{"formula": "hexagonal ErTmH2I4", "sg": "P-6m2, hexagonal", "xc": "HSE06", "remark": "4f levels left out", "calculated band gap E_g [eV]": 3.67}
{"formula": "tetragonal Pd4Si", "sg": "P4/nbm, tetragonal", "xc": "r²SCAN", "calculated band gap E_g [eV]": 0.00}
{"formula": "monoclinic ScP5", "sg": "P21/m, monoclinic", "xc": "HSE06", "calculated band gap E_g [eV]": 0.78}
{"formula": "orthorhombic PaO2Br", "sg": "Cmcm, orthorhombic", "xc": "HSE06", "calculated band gap E_g [eV]": 3.84}
{"formula": "NiPd", "sg": "Pmma", "xc": "r²SCAN", "calculated band gap E_g [eV]": 0.00}
{"formula": "tetragonal Ta2CrRu", "sg": "P4/mmm, tetragonal", "xc": "r²SCAN", "calculated band gap E_g [eV]": 0.00}
{"formula": "trigonal Li2PuF6", "sg": "P-31m, trigonal", "xc": "HSE06", "calculated band gap E_g [eV]": 3.81}
{"formula": "orthorhombic CsLi2BS3", "sg": "Pnma, orthorhombic", "xc": "HSE06", "calculated band gap E_g [eV]": 4.15}
{"formula": "triclinic C13H14N2", "sg": "P-1, triclinic", "xc": "HSE06", "calculated band gap E_g [eV]": 3.88}
{"formula": "orthorhombic Ni4Pd5", "sg": "Immm, orthorhombic", "xc": "HSE06", "calculated band gap E_g [eV]": 0.00}
{"formula": "monoclinic LiUBr5", "sg": "C2/c, monoclinic", "xc": "r2SCAN+U", "calculated band gap E_g [eV]": 1.67}
{"formula": "Bi3AlSe6", "sg": "Cmc21", "xc": "HSE06", "calculated band gap E_g [eV]": 1.48}